Crystal & Space group & Theory & Remark & Energy of mixing from Sc3Zn4Si2 and Sc3Zn4Sn2 in the P-62m structure [meV/atom] \\
\hline
hexagonal Sc₃Zn₄SnSi & P6̄ & PBEsol+SOC & doubtful: it includes the strain energy of another functional's geometry & 4.211 \\